Simulation summary

Formula & Space group & Method & Electrons per atom (filled shells, Hf 5d) & Band centre from the Fermi level (filled shells, Hf 5d) [eV] & Electrons per atom (filled shells, Rh 4d) & Band centre from the Fermi level (filled shells, Rh 4d) [eV] & Electrons per atom (filled shells, Si 3p) & Band centre from the Fermi level (filled shells, Si 3p) [eV] \\
\hline
hafnium rhodium silicide HfRh$_{5}$Si & P4/mmm & DFT (r2SCAN) & 2.9 & -2.69 & 8.3 & -2.56 & 2.7 & -4.01 \\